| formula | case | functional | remark | G(reactant complex) − G(separated reactants) at 25 °C [kJ/mol] | Gibbs free energy of the first transition state (Si-O bond formation) relative to the separated reactants at 25 °C [kJ/mol] | G(adduct intermediate) − G(separated reactants) at 25 °C [kJ/mol] | Gibbs free energy ΔG at 25 °C of the second transition state, in which the Si–N bond breaks and H is transferred, referenced to infinitely separated reactants [kJ/mol] | relative free energy of the product complex (PC) at 25 °C, with the sum of the isolated reactants set to zero [kJ/mol] |
|---|---|---|---|---|---|---|---|---|
| acid attack by aqueous H3O⁺ on the silicon nitride model cluster Si(OH)3-NH2 with hydrolysis of its Si–N bond | no further explicit waters, etchant at 1 mol/L, associative path | PBE0-D3(BJ)/SMD//B3LYP-D4 | this method missed its lab check; with so few waters the separated reactants lie too high, so the etchant seems too reactive | -73.8 | -64.9 | -66.0 | 3.7 | -139.2 |